Computed values

Calculations on tetragonal garnet calcium metagermanate with HSE06 yield a net magnetic moment of 0.00 μB/atom.
In experiments on SrBr2 (P4/n), the formation enthalpy is -716 kJ/mol (298 K). Calculations on alpha-strontium bromide with r2SCAN yield a formation energy of -2.42 eV/atom.
With r²SCAN, quasi-harmonic to first order, we obtain for MnNiZn [Cmcm] a mean linear thermal expansion at 300 K by r2SCAN of 14.8 10⁻⁶/K, a mean linear thermal expansion from 300 to 1000 K by r2SCAN of 15.5 10⁻⁶/K, a mean Grüneisen parameter at 300 K by r2SCAN of 1.85 and a thermal pressure coefficient at 300 K by r2SCAN of 5.78 MPa/K.
With HSE06, we obtain for ZrSnO4 [Pc] a calculated band gap of 4.79 eV.
Calculations on Ni2AlGe2 [P3m1] with r²SCAN+rVV10 yield a rise of the highest Raman-active line for 1% of linear compression of 21.3 cm⁻¹.
With r²SCAN+rVV10, we obtain for K5Cu2Cd4W4Te8Cl15 [R3] a volume of 25.8 Å³/atom.
Calculations on As4S3 (tetraarsenic trisulfide) [P213] with r²SCAN+rVV10 yield a net magnetic moment of 0.00 μB/atom.
With a learned potential, Reuss's bound at 300 K, on a structure that the potential relaxed and DFT didn't, we obtain for KNa2Bi [Fm-3m] a Reuss bulk modulus at 300 K by a learned potential of 17.9 GPa.
Calculations on ZnSiAs2 [P-4m2] with a fit to the RPA's screening (on r²SCAN's bands) yield an inverse range of the screening of 1.24 Å⁻¹.
With r2SCAN, we obtain for Zn4P6N12S(321) surface [I-43m] (remark: may be polar) a surface energy of 2.15 J/m2.
With r²SCAN+rVV10, we obtain for Mg3BiN [P63/mmc] a density of 5.27 g/cm³, a cohesive energy of 3.10 eV/atom and a states at Fermi level of 0.155 per eV per atom.
Calculations on D022 hafnium trialuminide with r²SCAN, from the optical spectrum yield a plasma energy of the free electrons of 5.01 eV.